Calculated properties

Formula; Symmetry; Method; Elastic constant C44 [GPa]; Poisson's ratio (Hill average); Longitudinal speed of sound in a polycrystal [km/s]; Transverse speed of sound in a polycrystal [km/s]; Elastic Debye temperature [K]
Sr6Sb3O2; I4/mmm; MACE-MPA-0 (machine-learned potential); 21.97; 0.221; 3.880; 2.322; 244.1